With r²SCAN, we obtain for hexagonal GdPdTl (#189) a Gd 5d projected DOS at the Fermi level (states/eV per Gd atom) of 0.67, a Gd 4f projected DOS at the Fermi level (states/eV per Gd atom) of 0.065, a Pd 4d projected DOS at the Fermi level (states/eV per Pd atom) of 0.14, a Tl 6s projected DOS at the Fermi level (states/eV per Tl atom) of 0.025 and a Tl 6p projected DOS at the Fermi level (states/eV per Tl atom) of 0.58.
With r2SCAN+rVV10, we obtain for monoclinic C₃H₆BrLiN₂ (#14) a mean Bader atomic volume of lithium of 3.6 Å3, a mean Bader atomic volume of carbon of 8.9 Å3, a mean Bader atomic volume of nitrogen of 17.3 Å3, a mean Bader atomic volume of hydrogen of 6.8 Å3 and a mean Bader atomic volume of bromine of 44.5 Å3.
Calculations on orthorhombic KP₇ (#57) with r2SCAN+rVV10 yield a Vzz at the K nucleus of -1.34 ×10²¹ V/m², a (Vxx − Vyy)/Vzz at the K site of 0.01, a K quadrupolar coupling constant CQ (absolute value) of 1.95 MHz and a highest ν_NQR(K) of 0.974 MHz.
Calculations on Na2Sr(CO3)2 (R-3) with r²SCAN yield a volume per atom of 12.8 Å³ per atom.
Calculations on orthorhombic ordered RuGa₀.₇₅Al₀.₂₅ (#47) with r²SCAN yield a bare plasma frequency ωpl of 6.80 eV, an RMS Fermi velocity of 5.32 ×10⁵ m/s, a λ × ρ0 of 6.54 ×10⁻¹⁶ Ω m², a minimum unscreened plasma frequency of 6.14 eV, a largest principal plasma frequency of 7.22 eV and a ρ × λ (best axis) of 5.64 ×10⁻¹⁶ Ω m².
Calculations on tetragonal Cs₂AgCuF₆ (#139) with HSE06 yield a theoretical energy band gap of 1.67 eV.
Calculations on rhombohedral Tl₂CaMnCl₆ (#148) with r2SCAN+U+rVV10 yield a Cl quadrupolar coupling constant CQ (absolute value) of 10.5 MHz and a highest ν_NQR(Cl) of 5.24 MHz.
Calculations on orthorhombic LaMgGa₂ (#62) with r²SCAN yield a formation energy per atom of -0.60 eV atom⁻¹.